Calculated properties

molecularly adsorbed H(acac) on Mo(110), Hacac: acetylacetone (enol) by rev-vdW-DF2 => shortest bond from adsorbate H to surface Mo 2.04 Å, shortest bond from adsorbate C to surface Mo 2.23 Å, shortest bond from adsorbate O to surface Mo 2.04 Å, longest C-C bond length within the adsorbate 1.50 Å, longest C-O bond length within the adsorbate 1.46 Å, C-H bond length within the adsorbate 1.16 Å